{"compound": "atomic F adsorbed on Si-terminated tetragonal MoSi2(112) precovered with 16.9 F per nm²", "system": "1.24 nm² cell", "method": "rev-vdW-DF2", "remark": "the surface itself rearranges; the layer has a lower arrangement that the search missed; may include a further rebuilding of the surface", "shortest F–Si bond length between adsorbate and surface [Å]": 1.59}
{"compound": "atomic F adsorbed on Si-terminated MnP-type RhSi(011) (axes b < a < c) precovered with 10.1 F per nm²", "system": "lateral cell area: 1.58 nm²", "method": "rev-vdW-DF2", "remark": "the surface itself rearranges; the layer has a lower arrangement that the search missed; may include a further rebuilding of the surface", "shortest F–Si bond length between adsorbate and surface [Å]": 1.64}
{"compound": "IrF6 on Si-terminated IrSi(011) (cell axes b < a < c) pre-covered with 7.6 I/nm²", "system": "lateral cell area: 1.57 nm²", "method": "rev-vdW-DF2", "remark": "the layer rearranges into a higher form than its reference, and a lower one may exist", "shortest F–Si bond length between adsorbate and surface [Å]": 1.70, "longest iridium-fluorine bond length in the adsorbate [Å]": 2.20}